Within LAK with a full core hole on r2SCAN geometries, an O atom (neighbours Ga at 1.87 Å (which has 4 O), In at 2.11 Å (4 O), In at 2.12 Å (5 O); 3.29 Å from the defect) at an O vacancy (charge 0; the missing O was bonded to 3 In and 1 Ga; nearest metals In at 1.6 Å, In at 2.2 Å, In at 2.5 Å, Ga at 2.6 Å and Zn at 3.4 Å) in amorphous InGaZnO4 of low density (4.75 g/cm³) (remark: such values missed their lab check; a learned potential made the glass) is found to have an O K-edge onset energy relative to that of the same atom in the defect-free cell of -0.52 eV and an O K-edge absorption centroid shift relative to the same atom without the defect of 0.39 eV.